Simulation summary

formula, space group, case, theory, remark, result
Sn3GeO4, "Cm, no. 8", -, rev-vdW-DF2, -, unit cell dimension a 5.024 Å; lattice parameter b 4.623 Å; unit-cell edge length c 11.83 Å; calculated density 5.957 g/cm^3; average distance from each atom to its closest neighbor 2.081 Å; lattice angle β of the conventional cell 91.31 deg
β-InSe, -, ε_biax = +1.6% in the (0001) plane, DFT-LDA, -, energy difference ΔE with respect to the unstrained lattice 3.570 meV per atom; average of the two in-plane principal stresses (tension taken as positive) 1.183 GPa
WInO3, "Pm-3m, no. 221", uniaxial [001] strain of -1.5%, DFT (PBE), doubtful, average DOS within approximately ±0.2 eV of the Fermi level 0.241 states/eV per atom
TiTaAl6, Cmmm, -3% biaxial strain in the (010) plane, PET-OMAD-S (machine-learned potential), -, mean atomic volume 15 Å³/atom
Ni5PtFe6, "P4/mmm, no. 123", "uniaxially strained by +1.6% along [110], zero transverse strain", DFT (PBE), -, magnetization M 1.7 μB/atom
Al6AgAuHf4, "C2/m, no. 12", ε_biax = +2% in the (001) plane, DFT (PBEsol), -, average of the two in-plane principal stresses (tension taken as positive) 5.245 GPa
WLi8O6, "R-3, no. 148", ε_biax = +1.5% in the (0001) plane, DFT (PBE), -, calculated band gap 0.0 eV
SbFeO3, "R3m, no. 160", uniaxial [0001] strain of -0.75%, r2SCAN meta-GGA, -, mean atomic volume 13 Å³/atom
Ti2ZrN3, "P-3m1, no. 164", external pressure of 2.5 GPa, DFT (PBEsol), -, unit cell dimension a 3.051 Å; unit-cell edge length c 7.472 Å; calculated density 6.313 g/cm^3; average distance from each atom to its closest neighbor 2.138 Å; d_min(Zr–first shell) 2.234 Å; longest center-to-vertex distance in the Zr coordination polyhedron 2.234 Å
NbZrN2, P4/mmm, on the lattice of HfZrN2, WC, "doubtful: the k-mesh, or the interpolation on it, may be too coarse", average DOS within approximately ±0.2 eV of the Fermi level 0.471 states/eV per atom; mean magnitude of the group velocity on the Fermi surface 7.852 10⁵ m/s
Ga4P2AsSb, "Cm, no. 8", -, DFT (PBEsol), -, mean atomic volume 23 Å³/atom
NiCoW4, "R-3m, no. 166", external pressure of 9 GPa, PET-OMat-S (machine-learned potential), -, mean atomic volume 15 Å³/atom